Simulation summary

[PBE] CeCu2Ge2 in I4/mmm, +0.75% biaxial strain in the (001) plane (remark: doubtful): density of states within about 0.2 eV of the Fermi level = 1.285 states/eV per atom, spin polarisation near the Fermi level = 71.60 %
[PBEsol] AgPd2Sn in F-43m: density of states within about 0.2 eV of the Fermi level = 0.415 states/eV per atom, mean Fermi velocity = 8.826 10⁵ m/s
[optB88-vdW] CdO in Fm-3m (remark: doubtful): density of states within about 0.2 eV of the Fermi level = 0.041 states/eV per atom
[optB88-vdW] NiV2S4 in C2/m: density of states within about 0.2 eV of the Fermi level = 0.758 states/eV per atom
[PBEsol] NaYBi6 in P4/mmm, under biaxial strain of -3% in the (001) plane: density of states within about 0.2 eV of the Fermi level = 0.493 states/eV per atom, mean in-plane stress, positive in tension = -1.901 GPa
[rev-vdW-DF2] SiAl in Cmmm, on the lattice of GeAl: density of states within about 0.2 eV of the Fermi level = 0.464 states/eV per atom, mean Fermi velocity = 13.54 10⁵ m/s
[PBE+D3(BJ)] TiMoS4 in P-6m2 (remark: doubtful): density of states within about 0.2 eV of the Fermi level = 0.199 states/eV per atom
[PBEsol] Ta2NbN3 in Cm, under biaxial strain of -2% in the (001) plane: density of states within about 0.2 eV of the Fermi level = 0.059 states/eV per atom, energy relative to the unstrained cell = 21.45 meV/atom, mean in-plane stress, positive in tension = -16.50 GPa
[vdW-DF-cx] B20 manganese silicide in P2_13, under biaxial strain of -1.5% in the (001) plane: density of states within about 0.2 eV of the Fermi level = 0.696 states/eV per atom, spin polarisation near the Fermi level = -39.42 %, largest spin moment on one atom = 0.956 μB; vs experimental value: unstrained MnSi (B20, P213): ordered moment = 0.4 μB (for Mn, approximate, helical ordered state)
[PBE+D3(BJ)] Al2Se2Te in R-3m: density of states within about 0.2 eV of the Fermi level = 0.175 states/eV per atom
[PBE] ordered TiGa0.5Al0.5 in Cmmm, under biaxial strain of +0.75% in the (100) plane: density of states within about 0.2 eV of the Fermi level = 0.828 states/eV per atom, mean Fermi velocity = 3.271 10⁵ m/s, energy relative to the unstrained cell = 1.193 meV/atom, mean in-plane stress, positive in tension = 1.609 GPa
[PBE] CrNi3Tl2Se4 in P-4m2, +1% strain along the [001] axis, no transverse cell relaxation: density of states within about 0.2 eV of the Fermi level = 0.931 states/eV per atom, spin polarisation near the Fermi level = 41.29 %, largest spin moment on one atom = 2.793 μB
[rev-vdW-DF2] PbGeCSe in P3m1, on the lattice of PbSnCSe (remark: doubtful): density of states within about 0.2 eV of the Fermi level = 0.112 states/eV per atom
[revPBE] ZrMoN2 in P-6m2: density of states within about 0.2 eV of the Fermi level = 0.430 states/eV per atom, mean Fermi velocity = 4.445 10⁵ m/s
[rSCAN] sulphur in Pm-3m: density of states within about 0.2 eV of the Fermi level = 0.438 states/eV per atom
[LDA] palladium in Fm-3m: density of states within about 0.2 eV of the Fermi level = 2.091 states/eV per atom, mean Fermi velocity = 3.000 10⁵ m/s, shear modulus (Hill average) = 54.49 GPa, Young's modulus (Hill average) = 151.5 GPa, elastic constant C11 = 267.8 GPa, elastic constant C12 = 211.2 GPa; vs experimental value: shear modulus = 43 GPa (polycrystal, 298 K, coarse-grained, ultrasonic), Young's modulus = 112 GPa, C11 = 227.1 GPa (fcc, 298 K), C12 = 176.1 GPa (0 K, adiabatic)
[PBE+D3(BJ)] ordered BiSbSe0.5Te2.5 in Cm (remark: doubtful): density of states within about 0.2 eV of the Fermi level = 0.055 states/eV per atom
[PBE] ordered Hf0.5Zr0.25Ti0.25N in P2/m, under biaxial strain of +1% in the (001) plane: density of states within about 0.2 eV of the Fermi level = 0.394 states/eV per atom, energy relative to the unstrained cell = 3.146 meV/atom, mean in-plane stress, positive in tension = 4.606 GPa
[PBE+D3] InGaNAs in P3m1, +0.8% biaxial strain in the (0001) plane: density of states within about 0.2 eV of the Fermi level = 0.314 states/eV per atom, mean Fermi velocity = 4.277 10⁵ m/s
[PBE] Pt3Zn3Sn2 in Pmm2: density of states within about 0.2 eV of the Fermi level = 0.344 states/eV per atom
[r2SCAN] AuCu2Sn in P-6m2: density of states within about 0.2 eV of the Fermi level = 0.408 states/eV per atom, mean Fermi velocity = 10.04 10⁵ m/s
[PBEsol] PtSn4 in P4/nbm (remark: doubtful): density of states within about 0.2 eV of the Fermi level = 0.429 states/eV per atom
[PBEsol] L12 MnPd3: density of states within about 0.2 eV of the Fermi level = 0.988 states/eV per atom, mean Fermi velocity = 3.214 10⁵ m/s, spin polarisation near the Fermi level = -10.48 %, largest spin moment on one atom = 3.877 μB; vs experimental value: MnPd3 (phase not stated): ordered moment = 4 μB (for Mn, neutron diffraction)
[PBEsol] BeAl2CSi in P3m1, at 3 GPa: density of states within about 0.2 eV of the Fermi level = 0.105 states/eV per atom